compound & theory & remark & result \\
\hline
P63/mmc Zr(0001) on P4/mmm MnPt(101) & r2SCAN+rVV10 & - & work of separation 3.93 J/m²; shortest distance across 2.64 Å; contact potential -0.593 eV \\
LaCd(110)/c-BN(110) interface & r2SCAN+rVV10 & this method failed a lab check: work of separation & work of separation 1.27 J/m² \\
Mo3Ge(100)/MgF2(110) interface & r2SCAN+rVV10 & this method failed a lab check: work of separation & work of separation 0.651 J/m² \\
perovskite CaSnO3(100)/La2Zr2O7(110) interface & r2SCAN+rVV10 & - & work of separation 1.20 J/m²; shortest distance across 2.11 Å; interface dipole 0.910 eV \\
W5Si3(110)/Sc2Te3(001) interface & r2SCAN+rVV10 & this method failed a lab check: work of separation & work of separation 1.38 J/m² \\
Cu(111)/TiO2(110) [P42/mnm] interface, coincidence cell 4 & r2SCAN+rVV10 & this method failed a lab check: work of separation & work of separation 0.905 J/m² \\
Fd-3m MgAl2O4(110) on Fd-3m Co3O4(110) & r2SCAN+rVV10 & - & work of separation 4.85 J/m²; shortest distance across 1.90 Å; interface dipole -0.856 eV \\
Sb2Te2Se(0001)/TbVO4(100) interface & r2SCAN+rVV10 & - & work of separation 0.316 J/m²; shortest distance across 3.13 Å; interface dipole -0.163 eV \\
BaAg5(0001)/Cu(111) interface & r2SCAN+rVV10 & - & work of separation 2.36 J/m²; shortest distance across 2.48 Å; contact potential -0.778 eV \\
Pt2Si(101)/PtTe(0001) interface, coincidence cell 2 & r2SCAN+rVV10 & - & work of separation 1.27 J/m²; shortest distance across 2.56 Å; contact potential 0.102 eV \\
Ta(110)/Ba3As2O8(01-12) interface & r2SCAN+rVV10 & this method failed a lab check: work of separation & work of separation 1.15 J/m² \\
TiN(100)/SrSi6N8(100) interface & r2SCAN+rVV10 & this method failed a lab check: work of separation & work of separation 1.62 J/m² \\
NaInSe2(01-12)/Cu2ZnSnS4(001) interface & r2SCAN+rVV10 & - & work of separation 0.651 J/m²; shortest distance across 2.49 Å; interface dipole -0.350 eV \\
Fd-3m ZnAl2S4(100) on P21/c TaON(100) & r2SCAN+rVV10 & - & work of separation 1.49 J/m²; shortest distance across 1.74 Å; interface dipole 0.598 eV \\
LaNbO4(110)/monoclinic BiVO4(11-1) interface & r2SCAN+rVV10 & - & work of separation 1.96 J/m²; shortest distance across 2.32 Å; interface dipole -1.58 eV \\
Pd(100)/Fe2B(101) interface & r2SCAN+rVV10 & - & work of separation 4.08 J/m²; shortest distance across 2.13 Å; contact potential 0.965 eV \\
Pd2Si(0001)/In(101) interface & r2SCAN+rVV10 & - & work of separation 2.03 J/m²; shortest distance across 2.67 Å; contact potential 0.689 eV \\
P63mc CdSe(11-20) on Pnnm FeSe2(010) & r2SCAN+rVV10 & - & work of separation 0.349 J/m²; shortest distance across 2.64 Å; interface dipole -0.149 eV \\
NbAs(101)/Ti2AlN(0001) interface & r2SCAN+rVV10 & - & work of separation 3.99 J/m²; shortest distance across 2.36 Å; contact potential -0.438 eV \\
LuS(100)/Fe2B(211) interface & r2SCAN+rVV10 & - & work of separation 2.47 J/m²; shortest distance across 2.40 Å; contact potential -2.26 eV \\
ZnSe(110)/AlGaN2(100) [wurtzite (11-20)] interface & r2SCAN+rVV10 & - & work of separation 0.780 J/m²; shortest distance across 2.02 Å; interface dipole 0.131 eV \\
Pm-3m LiTl(110) on P-6m2 WC(10-10) & r2SCAN+rVV10 & - & work of separation 2.04 J/m²; shortest distance across 2.24 Å; contact potential -1.81 eV \\
Ti9Se2(010)/AlN(10-10) interface & r2SCAN+rVV10 & this method failed a lab check: work of separation & work of separation 1.84 J/m² \\
P63/mmc ScTe(10-11) on C2/m TaAs2(20-1) & r2SCAN+rVV10 & - & work of separation 2.07 J/m²; shortest distance across 2.55 Å; contact potential -1.62 eV \\
La4Ti3O12(01-12)/Ge4As2Te7(0001) interface & r2SCAN+rVV10 & - & work of separation 0.398 J/m²; shortest distance across 2.98 Å; interface dipole -0.498 eV \\
Pm-3m ScPt(110) on Fm-3m KH(110) & r2SCAN+rVV10 & this method failed a lab check: work of separation & work of separation 0.930 J/m² \\
P42/n Zr3Si(110) on Fd-3m LaMg2(110) & r2SCAN+rVV10 & - & work of separation 2.35 J/m²; shortest distance across 2.81 Å; contact potential 0.115 eV \\
Mg2Sn(111)/Ba2ZnN2(001) interface & r2SCAN+rVV10 & - & work of separation 1.20 J/m²; shortest distance across 1.98 Å; interface dipole 2.08 eV \\
Fd-3m Si(110) on F-43m GaN(110) & r2SCAN+rVV10 & - & work of separation 2.73 J/m²; shortest distance across 1.78 Å; interface dipole 0.769 eV \\
CdTe(110)/Zr3GeO8(101) interface & r2SCAN+rVV10 & - & work of separation 0.805 J/m²; shortest distance across 2.18 Å; interface dipole 0.677 eV \\
LaCuOSe(100)/Ba2CaWO6(110) interface & r2SCAN+rVV10 & - & work of separation 1.43 J/m²; shortest distance across 1.93 Å; interface dipole 0.546 eV \\
AlGaAs2(001) [zincblende (100)]/NaCl(100) interface & r2SCAN+rVV10 & - & work of separation 0.402 J/m²; shortest distance across 2.94 Å; interface dipole 1.06 eV \\